Simulation summary

With r2SCAN, we obtain for Ba₂Sr₂PbTe₅ [Amm2, orthorhombic] an E_f of -1.7 eV/atom.
With r2SCAN, we obtain for Mg at the Ca position (MgCa) in fluorite CaF₂ (site fraction 1/16) a lattice parameter a of 5.410 Å, an average distance from the dopant site to its 8 nearest neighbors of 2.228 Å and an atomic volume change ΔΩ/Ω0 of -1.626 %.